{"compound": "Sr2FeCrSe6", "space_group": "Fm-3m", "system": "at 2 GPa", "method": "LAK", "mean density of states in a window of roughly ±0.2 eV centred on E_F [states/eV per atom]": 0.521, "degree of spin polarisation around E_F [%]": 32.66, "largest local magnetic moment (spin contribution) [Bohr magnetons]": 3.391}
{"compound": "V3NiN", "space_group": "Pm-3m", "method": "MACE-MPA-0 (machine-learned potential)", "K_0 [GPa]": 231}
{"compound": "fergusonite LuNbO4", "space_group": "C2/c", "method": "HLE17", "CBM effective mass [m_0]": 2.57}
{"compound": "Hg4Se3S", "space_group": "Pm", "method": "DFT (LDA)", "median of the energy distribution of optical transitions [eV]": 3.704}
{"compound": "NiS2", "space_group": "P-3m1", "method": "HSE06+D3(BJ)", "mean density of states in a window of roughly ±0.2 eV centred on E_F [states/eV per atom]": 0.282, "⟨v_F⟩ [10⁵ m/s]": 4.852}
{"compound": "Pb4CdS4Te", "space_group": "I4/m", "system": "+1% uniaxial strain parallel to [100]", "method": "DFT-r2SCAN", "CBM effective mass [m_0]": 0.24}
{"compound": "Li2MgBr4", "space_group": "Cmmm", "system": "+0.8% uniaxial strain along [010]", "method": "DFT (LDA)", "strain energy per atom [meV atom⁻¹]": 0.145, "uniaxial stress (tension positive) [GPa]": 0.303}
{"compound": "Ti2Nb2Cr6CoNi", "space_group": "P2/m", "method": "DFT-r2SCAN", "volume per atom [Å³/atom]": 13.2}